Calculations on bis(ethylbenzene)molybdenum adsorbed on amorphous SiO2 dried to 1.4 free OH per nm², with strained Si atoms exposed (A = 1.45 nm² per cell) with r2SCAN+rVV10 (remark: one patch of a glass that a learned potential made; the slab has a lower form) yield a shortest Mo–Si distance between the molecule and the surface (Mo in the molecule, Si in the surface) of 2.84 Å, a Δd_max(Mo–C)/d_0 upon adsorption of 5 % and an adsorbate net charge from Bader analysis of 0.70 e. With transition-state theory on r2SCAN+rVV10, we obtain for the reaction Hf(OiPr)4 → C12H27HfO4* + H* (by C-H scission; Hf(OiPr)4 = tetraisopropoxohafnium) on bare Cu(111) surface (1.48 nm² surface unit cell, gas-phase pressure of 10 Pa) (remark: this method missed its lab check on sticking probabilities; assumes that the H is carried off) a log10 of the net rate per site in s⁻¹ at 150 °C, ignoring competing reactions of 2.7, a log10 of the net rate per site in s⁻¹ at 250 °C, ignoring competing reactions of 3.9 and a log10 of the net rate per site in s⁻¹ at 450 °C, ignoring competing reactions of 3.9. With r2SCAN+rVV10, we obtain for the reaction Hf(NMe2)4 → C8H23HfN4* + H* (by C-H scission; Hf(NMe2)4 = tetrakis(dimethylamido)hafnium) at a full inhibitor layer of 1-hexene (bound by BuCHCH2 → C6H11* + ½ H2; 4.4 per nm²), less one molecule per cell, on bare Ru(0001) (1.57 nm² cell) a q_B(reacting Ru, TS) from Bader charge analysis of 0.07 e, a q_B(reacting C, TS) from Bader charge analysis of 0.22 e and a q_B(reacting H, TS) from Bader charge analysis of -0.04 e. Calculations on tetrakis(ethylmethylamido)hafnium adsorbed on 4H-SiC(0001) with 1 ML of OH (one atop each surface Si) (1.80 nm² surface unit cell, gas-phase pressure of 10 Pa) with transition-state theory on optB88-vdW//r2SCAN+rVV10 (remark: not checked against measurements; on the hexagonally stacked one of this polytype's two terraces) yield a base-10 logarithm of the equilibrium fractional coverage of the intact adsorbate at 250 °C, without reactions of -6.7. With ωB97M-V//r2SCAN+rVV10, we obtain for HfCl4 adsorbed on a full inhibitor layer of aniline (bound by aniline → C6H6N* + H*; 1.7 per nm²), less one molecule per cell, on bare amorphous HfO2 (1.19 nm² cell) (remark: not checked against measurements; one patch of a glass that a learned potential made; the reference layer relaxed to a lower form) a ΔE_ads for the molecularly adsorbed state (negative = stable) of -3.42 eV. Calculations on the reaction O-[C3H9Si]* + HfCl4 → O-HfCl3* + [C3H9Si]Cl at a full inhibitor layer of (dimethylamino)trimethylsilane (bound by SiMe3(NMe2) + H* → SiC3H9* + C2H7N; 2.8 per nm²), less one molecule per cell, on wurtzite-phase ZnO(0001) hydroxylated to a coverage of 5.6 bridge-bonded OH per nm² (1.44 nm² surface unit cell, gas-phase pressure of 10 Pa) with transition-state theory on HSE06-D3(BJ)//r2SCAN+rVV10 (remark: not checked against measurements; an unconfirmed saddle; the polar slab has an unscreened field; with estimated vibrations) yield a log10 k_fwd (k_fwd in s⁻¹, adsorbed reactant) at 250 °C of -11.4. With transition-state theory on rev-vdW-DF2//r2SCAN+rVV10, we obtain for RuO4 adsorbed on a full inhibitor layer of butanoic acid (bound by nPrCOOH → C4H7O2* + ½ H2; 5.6 per nm²) on pristine TiN(100) (A = 1.78 nm² per cell) (remark: not checked against measurements; each molecule is taken to wait as the bound ion; its electronic state is in doubt; the adsorbed precursor is ionized, so this holds only at about one per cell; with estimated vibrations) an Arrhenius activation energy E_a,des for desorption of the intact molecule, T = 250 °C of 0.87 eV, a log10 of the molecular desorption rate constant in s⁻¹ at 150 °C of 5.0, a log10 of the molecular desorption rate constant in s⁻¹ at 250 °C of 7.0 and a log10 of the molecular desorption rate constant in s⁻¹ at 350 °C of 8.4. With transition-state theory on r2SCAN+rVV10, we obtain for the reaction N-H* + HfCp(NMe2)3 → N-Hf(NMe2)3* + CpH (HfCp(NMe2)3 = (cyclopentadienyl)tris(dimethylamido)hafnium) on a-Si3N4 with 4.3 NH2/nm² and 4.3 NH/nm² (1.16 nm² surface unit cell, gas-phase pressure of 10 Pa) (remark: this method missed its lab check on sticking probabilities; a lower, reacted state exists; crowded by its periodic images; its edge-sharing tetrahedra may be unusually reactive; one patch of a glass that a learned potential made; the slab has a lower form; with estimated vibrations) a log10(ν / s⁻¹) of the reaction out of the adsorbed state at 250 °C of 11.1 and a log10 k_fwd (k_fwd in s⁻¹, adsorbed reactant) at 250 °C of -1.1.